First-principles data

According to r2SCAN meta-GGA, ordered MgAl$_{0.5}$Ga$_{1.5}$O$_{4}$ (R$\bar{3}$m) has a hole mass (harmonic mean over directions) of 1.425 m_e, a shear modulus (Hill average) of 90.69 GPa, a Young's modulus (Hill average) of 234.9 GPa, an energy of mixing from MgAl2O4 and MgGa2O4 in the Fd-3m structure of 6.284 meV/atom, a Poisson's ratio (Hill average) of 0.295 and a longitudinal speed of sound in a polycrystal of 8.044 km/s.
According to GGA-PBEsol, the (100) surface of Cd2SnGeP4 (I-4) (5.8 Å film) has a surface energy of 0.62 J/m2.
According to r2SCAN meta-GGA, a GdCu$_{2}$Ge$_{2}$(1 0 0) slab (I4/mmm) (4.0 Å film) has a spin polarisation near the Fermi level of 5.07 % and a largest spin moment on one atom of 6.837 μB.
At the DFT-LDA level, a La$_{2}$OSe$_{2}$(1 0 0) slab (Cmc2$_{1}$) (8.3 Å film) shows an electron affinity of 2.91 eV.